First-principles data

## PbZn5S6 (#156)
PBE+D3 results
formation enthalpy: -0.80 eV/atom

## BiVN2F2 (#65), +6.75% [001]/[100] shear strain
PBEsol results
DOS near EF (about ±0.2 eV): 0.409 states/eV per atom
spin polarization near the Fermi level: 30.27 %
maximum spin magnetic moment on a single atom: 0.962 Bohr magnetons

## Ga2AsBr (#160), biaxial ε∥ = +0.5%, (0001) plane
PBE0@PBE results
remark: doubtful: the step to a band edge, which was taken from another method's bands, may not hold here
calculated smallest valence-to-conduction band gap at the same k-point: 2.379 eV

## ordered AlP0.5As0.5 (#160), biaxial ε∥ = +1.2%, (0001) plane
PBEsol results
total (electronic + ionic) dielectric constant: 11.2

## ordered Ba0.5Sr0.5PbO3 (#123)
PBEsol results
volume: 15.4 A^3/atom

## MoNi2Si6 (#164), under 5 GPa
LDA (VWN) results
DOS near EF (about ±0.2 eV): 0.283 states/eV per atom

## KN3 (#123)
PBEsol results
total (electronic + ionic) dielectric constant: 6.4
experiment: KN3 (I4/mcm): static permittivity 6.9

## ordered CsTa0.5Nb0.5O3 (#123)
RPBE results
formation enthalpy: -2.33 eV/atom

## matlockite-type SrFBr (#129)
B3LYP results
calculated smallest valence-to-conduction band gap at the same k-point: 6.845 eV

## Bi2FeAlO6 (#146)
MACE-MPA-0+D3(BJ) (machine-learned potential) results
volume: 12.0 A^3/atom

## TaMoN2 (#25)
PET-MAD-S 1.6 (machine-learned potential) results
volume: 10.4 A^3/atom

## BAs (#187)
MACE-MPA-0 (machine-learned potential) results
remark: doubtful: it includes the strain energy of another functional's geometry
formation enthalpy: 0.41 eV/atom

## ThGa2 (#191), biaxial ε∥ = +1.5%, (0001) plane
r2SCAN results
remark: doubtful
average vF: 4.503 10⁵ m/s

## FeNi9 (#187)
PET-OMat-S (machine-learned potential) results
Voigt–Reuss–Hill shear modulus: 78.30 GPa
Young's modulus (Voigt–Reuss–Hill average): 204.9 GPa
elastic stiffness constant C11: 303.1 GPa
elastic stiffness constant C12: 136.5 GPa
elastic stiffness constant C13: 97.79 GPa
elastic stiffness constant C33: 334.2 GPa

## ordered Hf0.5Ti0.5N (#123), biaxial ε∥ = -1%, (001) plane
revPBE results
DOS near EF (about ±0.2 eV): 0.427 states/eV per atom
average vF: 7.025 10⁵ m/s
strain energy: 4.374 meV/atom
avg. in-plane stress (+ = tension): -6.317 GPa

## 21R-ZnS (R3m), started as R3m (form 1)
LDA results
remark: doubtful: it includes the strain energy of another functional's geometry
formation enthalpy: -0.88 eV/atom
experiment: ZnS (zincblende, F-43m): formation enthalpy -206 kJ/mol (298.15 K)